Calculated properties

Within DFT-PBEsol, ordered Mg0.8Zn0.2O (100) (C2/m, No. 12) (17.2 Å thick film) is found to have a valence band maximum below the vacuum level of 4.32 eV.